Q: What does DFT-LDA give for the V_{Al}^× defect in cubic Al1 Cr1 Hf1 Ru1 (space group #216) (32 atoms/cell)?
A: The calculated gap between filled and empty levels is 0.000 eV.

Q: What does vdW-DF3-opt2 give for the Sb_{Te} defect (site 3 of 4) in orthorhombic Cd1 Hg2 Te3 (space group #25) (16.7% Sb doping)?
A: The calculated gap between filled and empty levels is 0.000 eV.

Q: What does DFT-LDA give for monoclinic Br2 Ti1 (space group #12)?
A: The calculated gap between filled and empty levels is 0.104 eV.

Task: estimate the BEEF-vdW result for the V_{S}^× defect (site 1 of 3) in orthorhombic Pb6 S5 Se1 (space group #47) (24 atoms/cell).
Answer: calculated gap between filled and empty levels 0.000 eV

Task: estimate the r2SCAN meta-GGA result for the Mg_{K} defect in cubic perovskite KTaO3 (1 of 8 replaced).
Answer: calculated gap between filled and empty levels 0.000 eV

Task: estimate the r2SCAN meta-GGA result for the V_{Sb}^× defect (next to 1 Al and 3 Ga) in orthorhombic Al1 Ga4 In2 Sb7 (space group #44) (28 atoms/cell).
Answer: calculated gap between filled and empty levels 0.000 eV

Task: estimate the HSE06 hybrid DFT result for Cl substituting for O (next to 1 Mg and 2 Ni) in Mg2Ni3O8 (space group C2/m) (1 in 16).
Answer: calculated gap between filled and empty levels 0.021 eV, net spin moment of the cell 1 μB and largest spin moment on one atom 0.641 μB

Task: estimate the HSE06 hybrid DFT result for monoclinic As5 Ga2 In6 Sb3 (space group #6).
Answer: calculated gap between filled and empty levels 0.000 eV

Task: estimate the HSE06 hybrid DFT result for the Sb_{Cd} defect (site 2 of 2) in monoclinic Cd2 Hg2 Mg1 Te5 (space group #8) (1 of 6 replaced).
Answer: calculated gap between filled and empty levels 0.000 eV

Q: What does M08-SO give for Sb substituting for S (next to 6 Mg) in MgPbSSe (space group P-6m2) (1 in 8)?
A: The calculated gap between filled and empty levels is 2.434 eV, the net spin moment of the cell is 1 μB and the largest spin moment on one atom is 0.478 μB.

Task: estimate the GGA-PBEsol result for the Si_{P} defect in orthorhombic Ge1 Mg3 P4 Rb2 (space group #21) (1 of 16 replaced).
Answer: calculated gap between filled and empty levels 0.138 eV

Q: What does optPBE-vdW give for triclinic Al3 In3 P4 Sb2 (space group #1)?
A: The calculated gap between filled and empty levels is 0.043 eV.

Task: estimate the DFT-LDA result for the V_{H}^× defect (1-fold site) in tetragonal H4 Pt1 Sr2 (space group #139) (35 atoms/cell).
Answer: calculated gap between filled and empty levels 0.324 eV

Task: estimate the LC-ωPBE result for the V_{N}^× defect (next to 1 Ge) in tetragonal Ge1 N8 Y6 Zn1 (space group #111) (32 atoms/cell).
Answer: calculated gap between filled and empty levels 4.987 eV, net spin moment of the cell 1 μB and largest spin moment on one atom 0.068 μB

Task: estimate the HSE06 hybrid DFT result for the Fe_{Cu} defect in chalcopyrite CuAlSe2 (1 of 8 replaced).
Answer: calculated gap between filled and empty levels 1.299 eV, net spin moment of the cell 3 μB and largest spin moment on one atom 2.780 μB

Task: estimate the DFT-LDA result for the Se_{S} defect in braggite PdPt3S4 (1 of 16 replaced).
Answer: calculated gap between filled and empty levels 0.165 eV

Q: What does GGA-PBEsol give for the V_{Ti}^× defect (site 2 of 3) in trigonal C2 Se2 Ti3 Zr1 (space group #156) (32 atoms/cell)?
A: The calculated gap between filled and empty levels is 0.000 eV.

Q: What does WC give for monoclinic Pb3 S3 Se2 Sn2 (space group #8)?
A: The calculated gap between filled and empty levels is 0.111 eV.

Task: estimate the r2SCAN+D3(BJ) result for the V_{P}^× defect (site 1 of 2) in rhombohedral Ga3 N1 P2 (space group #146) (24 atoms/cell).
Answer: calculated gap between filled and empty levels 0.000 eV

Task: estimate the HSE06 hybrid DFT result for the V_{P}^× defect (next to 2 Al and 2 In) in monoclinic Al2 In3 N1 P4 (space group #8) (30 atoms/cell).
Answer: calculated gap between filled and empty levels 0.000 eV

Task: estimate the TM result for the Se_{As} defect (next to 4 In) in triclinic As3 Ga3 In4 Sb4 (space group #1) (1 of 6 replaced).
Answer: calculated gap between filled and empty levels 0.000 eV

Task: estimate the GGA-PBEsol result for Ge substituting for Co in La2FeCoO6 (space group R-3) (1 in 4).
Answer: calculated gap between filled and empty levels 0.000 eV

Task: estimate the HSE06 hybrid DFT result for the Zn_{Sn} defect in rock-salt SnSe (1 of 16 replaced).
Answer: calculated gap between filled and empty levels 0.116 eV

Q: What does GAM give for Ga substituting for Pd (site 2 of 2) in Na2Pd3O4 (space group Immm) (1 in 12) (remark: doubtful: the moment doesn't fit the electron count, so bands are partly filled on this k-mesh)?
A: The calculated gap between filled and empty levels is 0.000 eV.